Crystal; System; Theory; Remark; Result
Hf(OEt)4 adsorbed on TiN(111), with a full layer of NH in the places of the next N; molecular adsorption, coverage 0.68 nm⁻²; vdW-DF2; an idealized termination; shortest bond from adsorbate Hf to surface N 2.23 angstrom
Hf(CH₃NCH₂)(N(CH₃)₂)3 adsorbed on the mixed Hf/N termination of HfN(100); -; rev-vdW-DF2; the program warned about an electronic state; "shortest Hf–N bond length between adsorbate and surface 2.34 angstrom; d_min(Hf_ads-Hf_surf) 3.20 angstrom; shortest C–Hf bond length between adsorbate and surface 2.57 angstrom; shortest N–Hf bond length between adsorbate and surface 2.31 angstrom; Hf–C bond length in the adsorbate 2.33 angstrom; maximum Hf-N bond length within the adsorbate 2.26 angstrom"
HfCl₄ on bare beta-Si₃N₄(101̄0); molecular adsorption, coverage 0.76 nm⁻²; r2SCAN+rVV10; "partly dissociated, with a bond stretched by over 18%; at best metastable, as a reacted form is lower in r2SCAN+rVV10"; "shortest bond from adsorbate Hf to surface N 2.33 angstrom; shortest bond from adsorbate Cl to surface Si 2.13 angstrom; largest Hf-Cl bond length change upon adsorption 0.470 angstrom"
HfCl₄/c-TaN(100), clean surface, distorted; molecular adsorption, coverage 0.65 nm⁻²; vdW-DF2; "the thin slab distorts; the surface is metastable, as it has a lower form"; shortest bond from adsorbate Hf to surface N 2.01 angstrom